* atomic H on CN-precovered Ru(0001) (2.5 CN/nm²), 1.59 nm² cell: optB88-vdW//rev-vdW-DF2 (remark: the same calculation in rev-vdW-DF2 missed its lab check on clean surfaces; the clean surface's cell may differ in width) adsorption energy difference from the bare surface (positive if weaker) 0.04 eV
* MoCl5 adsorbed on the H-precovered (7.3 nm⁻²), Si-terminated (112) surface of tetragonal MoSi2, 1.24 nm² cell: r2SCAN+rVV10//rev-vdW-DF2 (remark: the same calculation in rev-vdW-DF2 missed its lab check on clean surfaces; the layer rearranges into a higher form than its reference, and a lower one may exist; it may split as it lands; an adsorbed state may be short-lived; it binds differently on the clean surface) adsorption energy difference from the bare surface (positive if weaker) 0.78 eV
* SiH4 adsorbed on Ni-terminated δ-Ni2Si(100) (axes b < a < c) precovered with 1.9 (EtCp) per nm², 1.57 nm² cell: RPBE//rev-vdW-DF2 (remark: the same calculation in rev-vdW-DF2 missed its lab check on clean surfaces; it may split as it lands; the clean surface's cell may differ in width) adsorption energy difference from the bare surface (positive if weaker) 0.57 eV
* Ir(EtCp)(chd) adsorbed on Ir(211) precovered with 1.6 (EtCp) per nm², 1.82 nm² cell, chd: 1,3-cyclohexadiene: r2SCAN+rVV10//rev-vdW-DF2 (remark: the same calculation in rev-vdW-DF2 missed its lab check on clean surfaces; it binds differently on the clean surface) adsorption energy difference from the bare surface (positive if weaker) 2.06 eV